DFT results

Calculations on the reaction O-[C3H9Si]* + Mo(NtBu)2(NMe2)2 → O-Mo(NtBu)2(NMe2)* + [C3H9Si]NMe2 (Mo(NtBu)2(NMe2)2 = bis(tert-butylimido)bis(dimethylamido)molybdenum) at a full inhibitor layer of (dimethylamino)trimethylsilane (bound by SiMe3(NMe2) + H* → SiC3H9* + C2H7N; 2.8 per nm²) on amorphous SiO2 with 4.1 OH per nm² (1.45 nm² cell, gas at 10 Pa) with transition-state theory on optB88-vdW//r2SCAN+rVV10 (remark: not checked against measurements; from a constrained structure, not a true saddle; one patch of a glass that a learned potential made; the slab has a lower form; with estimated vibrations) yield a log10 of the rate constant of the reaction from the adsorbed state in s⁻¹ (250 °C) of -16.2.